Computed values

r2SCAN gives Sm₃Cu₄Ge₄ (Immm) an imaginary part of the interband dielectric function at 3 eV of 17 and an imaginary part of the interband dielectric function at 5 eV of 9.3.
r2SCAN gives SrNi₃Ga₂ (P6/mmm) an imaginary part of the interband dielectric function at 0.5 eV of 52, an imaginary part of the interband dielectric function at 0.75 eV of 46, an imaginary part of the interband dielectric function at 1 eV of 50, an imaginary part of the interband dielectric function at 1.25 eV of 31, an imaginary part of the interband dielectric function at 1.5 eV of 20 and an imaginary part of the interband dielectric function at 2 eV of 8.9.
r2SCAN predicts that Pd8AuBi2 (C2/m) has an imaginary part of the interband dielectric function at 3 eV of 12 and an imaginary part of the interband dielectric function at 5 eV of 6.1.
r2SCAN predicts that ScAu (Cmcm) has an imaginary part of the interband dielectric function at 3 eV of 8.7 and an imaginary part of the interband dielectric function at 5 eV of 6.7.
r2SCAN gives CuAg4 (P4/nmm) an imaginary part of the interband dielectric function at 3 eV of 2.1 and an imaginary part of the interband dielectric function at 5 eV of 4.1.
r2SCAN predicts that Sc2GeSb (Cmcm) has an imaginary part of the interband dielectric function at 0.5 eV of 33, an imaginary part of the interband dielectric function at 0.75 eV of 27, an imaginary part of the interband dielectric function at 1 eV of 22, an imaginary part of the interband dielectric function at 1.25 eV of 18, an imaginary part of the interband dielectric function at 1.5 eV of 15 and an imaginary part of the interband dielectric function at 2 eV of 16.
r2SCAN gives YCu₅In₇ (Imm2) an imaginary part of the interband dielectric function at 0.5 eV of 89, an imaginary part of the interband dielectric function at 0.75 eV of 38, an imaginary part of the interband dielectric function at 1 eV of 30, an imaginary part of the interband dielectric function at 1.25 eV of 41, an imaginary part of the interband dielectric function at 1.5 eV of 48 and an imaginary part of the interband dielectric function at 2 eV of 37.
r2SCAN gives NdAuIn (P6̄2m) an imaginary part of the interband dielectric function at 3 eV of 18 and an imaginary part of the interband dielectric function at 5 eV of 6.5.
r2SCAN gives Mn2FeCuN (P4/mmm) an imaginary part of the interband dielectric function at 0.5 eV of 28, an imaginary part of the interband dielectric function at 0.75 eV of 30, an imaginary part of the interband dielectric function at 1 eV of 26, an imaginary part of the interband dielectric function at 1.25 eV of 19, an imaginary part of the interband dielectric function at 1.5 eV of 17 and an imaginary part of the interband dielectric function at 2 eV of 16.
r2SCAN gives Sr₂IrAu₃Ga₄ (P4̄m2) an imaginary part of the interband dielectric function at 0.5 eV of 87, an imaginary part of the interband dielectric function at 0.75 eV of 55, an imaginary part of the interband dielectric function at 1 eV of 48, an imaginary part of the interband dielectric function at 1.25 eV of 32, an imaginary part of the interband dielectric function at 1.5 eV of 26 and an imaginary part of the interband dielectric function at 2 eV of 14.
r2SCAN predicts that Y₃Pd₂₀P₆ (Fm3̄m) has an imaginary part of the interband dielectric function at 3 eV of 11 and an imaginary part of the interband dielectric function at 5 eV of 6.7.
r2SCAN gives Sr₃PdCu (P2₁/m) an imaginary part of the interband dielectric function at 0.5 eV of 35, an imaginary part of the interband dielectric function at 0.75 eV of 23, an imaginary part of the interband dielectric function at 1 eV of 20, an imaginary part of the interband dielectric function at 1.25 eV of 15, an imaginary part of the interband dielectric function at 1.5 eV of 13 and an imaginary part of the interband dielectric function at 2 eV of 9.5.
r2SCAN gives YHfAg₆ (Pmm2) an imaginary part of the interband dielectric function at 0.5 eV of 79, an imaginary part of the interband dielectric function at 0.75 eV of 47, an imaginary part of the interband dielectric function at 1 eV of 29, an imaginary part of the interband dielectric function at 1.25 eV of 19, an imaginary part of the interband dielectric function at 1.5 eV of 15 and an imaginary part of the interband dielectric function at 2 eV of 15.
r2SCAN predicts that Pt₂PdSn (P4/mmm) has an imaginary part of the interband dielectric function at 3 eV of 16 and an imaginary part of the interband dielectric function at 5 eV of 7.1.
r2SCAN predicts that Mg6Ir3Zn (C2/m) has an imaginary part of the interband dielectric function at 0.5 eV of 48, an imaginary part of the interband dielectric function at 0.75 eV of 32, an imaginary part of the interband dielectric function at 1 eV of 29, an imaginary part of the interband dielectric function at 1.25 eV of 25, an imaginary part of the interband dielectric function at 1.5 eV of 25 and an imaginary part of the interband dielectric function at 2 eV of 15.
r2SCAN gives Ca3PtAu2 (Cmmm) an imaginary part of the interband dielectric function at 3 eV of 5.6 and an imaginary part of the interband dielectric function at 5 eV of 4.7.
r2SCAN gives Ca2PaRh2 (C2/c) an imaginary part of the interband dielectric function at 3 eV of 14 and an imaginary part of the interband dielectric function at 5 eV of 7.1.
r2SCAN gives Ba₂Ag₃P₄ (Ibam) an imaginary part of the interband dielectric function at 3 eV of 9.1 and an imaginary part of the interband dielectric function at 5 eV of 7.6.
r2SCAN gives Pt₃Ag (R3̄m) an imaginary part of the interband dielectric function at 0.5 eV of 127, an imaginary part of the interband dielectric function at 0.75 eV of 70, an imaginary part of the interband dielectric function at 1 eV of 41, an imaginary part of the interband dielectric function at 1.25 eV of 29, an imaginary part of the interband dielectric function at 1.5 eV of 24 and an imaginary part of the interband dielectric function at 2 eV of 18.
r2SCAN predicts that Pt₂Cu₃Ga (C2/c) has an imaginary part of the interband dielectric function at 3 eV of 9.0 and an imaginary part of the interband dielectric function at 5 eV of 6.4.
r2SCAN predicts that Mg₄Ag₅ (P6₃/mcm) has an imaginary part of the interband dielectric function at 3 eV of 5.3 and an imaginary part of the interband dielectric function at 5 eV of 2.4.
r2SCAN gives Zr₆AlO (R3̄) an imaginary part of the interband dielectric function at 0.5 eV of 64, an imaginary part of the interband dielectric function at 0.75 eV of 44, an imaginary part of the interband dielectric function at 1 eV of 41, an imaginary part of the interband dielectric function at 1.25 eV of 33, an imaginary part of the interband dielectric function at 1.5 eV of 30 and an imaginary part of the interband dielectric function at 2 eV of 22.
r²SCAN+rVV10 predicts that CaLaAu₂Sb₂ (P6₃/mmc) has an imaginary part of the interband dielectric function at 0.5 eV of 9.1, an imaginary part of the interband dielectric function at 0.75 eV of 4.3, an imaginary part of the interband dielectric function at 1 eV of 5.6, an imaginary part of the interband dielectric function at 1.25 eV of 15, an imaginary part of the interband dielectric function at 1.5 eV of 23 and an imaginary part of the interband dielectric function at 2 eV of 11.
r2SCAN predicts that BaPd₃Sn₂ (P6/mmm) has an imaginary part of the interband dielectric function at 0.5 eV of 53, an imaginary part of the interband dielectric function at 0.75 eV of 17, an imaginary part of the interband dielectric function at 1 eV of 12, an imaginary part of the interband dielectric function at 1.25 eV of 11, an imaginary part of the interband dielectric function at 1.5 eV of 12 and an imaginary part of the interband dielectric function at 2 eV of 12.